Computed values

| formula | symmetry | case | method | theoretical VBM–CBM gap [eV] |
|---|---|---|---|---|
| RbScSeS | Pc | superlattice with a 2 + 2 repeat | DFT-HSE06 | 2.62 |
| SrCaGe2N2 | P4mm | superlattice with a 1 + 1 repeat | DFT-HSE06 | 0.00 |